HISS run on oxygen vacancy near the a-Al2O3/a-In3GaZn2O8 interface, 3.2 Å into the amorphous Al2O3 from interface 1, at a site bonded to 3 Al (remark: one site in one model; one charge is only metastable; not converged with the cell's size; a lower structure may be missing; the same calculation in HSE06 missed its lab check) finished: defect level (+2/+1) above E_V of a-In3GaZn2O8 = 5.07 eV, defect level (+2/0) above E_V of a-In3GaZn2O8 = 4.19 eV
r2SCAN+rVV10 run on (0001)-oriented wurtzite-type Al0.86Sc0.14N between Ru(0001) electrodes at zero bias, 8 cation planes thick, ordered alloy with zigzag chains of the rarer cation, hcp Ru strained to fit the film, abrupt single-domain model (remark: not checked against measurements) finished: polarisation along the film normal at mid-thickness as a proportion of its bulk value = 101 %
transition-state theory on r2SCAN+rVV10 run on amorphous Si44N62H26 (a model of SiN:H at 20 at.% H concentration), reaction Si-H + CH3OH → Si-OCH3 + H2 of one molecule with one Si-H bond, at one 1.48 Å bond picked as typical, with the attacked Si bonded to 1 H and 3 N, and the leaving H to 1 Si (remark: not checked against measurements; the glass is a bond-switching model; no tunnelling or back reaction) finished: lg A at 900 °C (prefactor A in s⁻¹, incl. ZPVE contribution) = 13.3
r2SCAN+rVV10//rev-vdW-DF2 run on COH adspecies on the Al termination of Al3Ti(110) (remark: the same calculation in rev-vdW-DF2 missed its lab check) finished: reaction energy to form it from the gases CH4, H2O and H2 = 2.41 eV
r2SCAN+rVV10 run on clean monoclinic HfO2(-111), reaction SiMe3Cl → SiMe3* + Cl* (dissociative adsorption), 1.31 nm² cell (remark: not checked against measurements) finished: adsorption energy of the reactant before it reacts (negative values mean binding) = -0.85 eV, reaction energy from separated reactants to product = -2.21 eV
HSE06 hybrid DFT run on tetragonal BaTiO3 in P4mm, Y on Ti's site (remark: the perfect host is probably unstable at 0 K; not checked against measurements) finished: PL FWHM (300 K, electron capture, initial charge 0) = 0.61 eV
optB88-vdW//rev-vdW-DF2 run on N2H4* dissociation to NH2NH* + H* on NH/Ir(111) with 7.8 NH species/nm², 1.03 nm² cell (remark: the same calculation in rev-vdW-DF2 missed its lab check on clean surfaces' barriers) finished: transition-state energy relative to that on the clean surface, both referenced to the gas phase = 1.10 eV
HSE06 hybrid DFT run on Y2CoGa8 in P4/mmm, tetragonal, r2SCAN structure finished: mean Fermi velocity v_F = 8.68 ×10⁵ m/s
ωB97X-D3(BJ) run on gaseous Mo(EtCp)2H⁺, triplet, cation of: bis(ethylcyclopentadienyl)hydridomolybdenum (remark: a ground state's spin is unsure) finished: zero-point vibrational energy (ZPVE) = 7.969 eV
HSE06 on r2SCAN geometries run on Si in Fd-3m, cubic, N dopant at an Si lattice site, 1/2⟨110⟩{001} Lomer edge dislocation,, Burgers vector 1/2⟨110⟩, line along ⟨110⟩, glide plane (001), core structure: 5/7 ring, one defect per 15.4 Å of line (remark: not checked against measurements; the crystal between the cell's cores is strongly sheared) finished: ground-state charge of the core-segregated defect with E_F at the middle of the band gap = 1 e, thermodynamically stable defect charge state in bulk, midgap Fermi level = 0.00 e, charge transition level ε(+1/0) in the bulk, relative to the VBM = 0.45 eV, charge transition level ε(0/-1) in the bulk, relative to the VBM = 0.94 eV
B3LYP-D4/C-PCM run on TS2 for cleavage of the Ga–P bond of the GaP model cluster Ga(OH)2(H2O)-PH2 by HF in water, 3 further explicit waters, etchant at 1 mol/L, a path on which the metal first binds the new group; at this point: H transfer finished: Ga–P_LG distance (LG: leaving group) = 2.361 angstrom, magnitude of the unstable-mode frequency = 1114 cm-1
dielectric-dependent range-separated hybrid r2SCAN run on Bi on Ga's site in free-standing monolayer GaSe finished: q at E_F = E_VBM + E_g/2 = 0.00 e, highest accessible stable charge state q = 2 e, most negative stable charge state = -2 e
ωB97M-V without VV10//ωB97X-D3(BJ) run on gaseous Zr(NEt2)4, name: tetrakis(diethylamido)zirconium finished: μ_tot = 0.61 D
scalar-relativistic r2SCAN run on pair of neutral Ge and Hg atoms in vacuum, lowest electronic state found, spin-unrestricted finished: net number of unpaired electrons at 1.5 Å = 2, net number of unpaired electrons at 1.6 Å = 2, net number of unpaired electrons at 1.8 Å = 2, net number of unpaired electrons at 2 Å = 2, net number of unpaired electrons at 2.2 Å = 2, net number of unpaired electrons at 2.4 Å = 2
HSE06-D3(BJ)//r2SCAN+rVV10 with a ωB97M-V cluster correction run on (0001) surface of β-Si3N4 terminated by NH2 (6.0 nm⁻²) and NH (6.0 nm⁻²), etch step (*N)2(*NH)SiH + H2O(g) → (*N)2SiH(OH)···*NH2 (H2O adding across the Si-N back bond (to *NH)), 1.50 nm² cell (remark: not checked against measurements) finished: ΔE_ads prior to reaction (< 0 when bound) = -0.41 eV, product energy relative to the separated reactants = 0.50 eV
ωB97M-V//ωB97X-D3(BJ) run on I⁺ loss from the rearranged gas-phase PtI3⁺ ion to give PtI2 (remark: not checked against measurements; includes a large, rough spin-orbit shift; a ground state's spin is unsure) finished: E_diss at 0 K = 2.82 eV